Calculated properties

Within PBEsol ΔSCF on HSE06 geometries, an added Si atom (bonded to 4 N at 1.71 to 1.80 Å; 6.8 Å into the amorphous Si3N4 from the interface) at interstitial Si (charge +2; 6.8 Å into the amorphous Si3N4 from the interface) in a stack of Si3N4 with an overlayer of SiO2 (remark: atoms' shifts narrowly missed their lab check; one small model of the interface; includes a wider rearrangement of the stack; a bond of the stack has broken; the frozen core made Si's shifts 12% too large in test molecules) is found to have a final-state contribution to the Si 2p core-level shift relative to the mean line inside defect-free amorphous Si3N4 of -0.02 eV.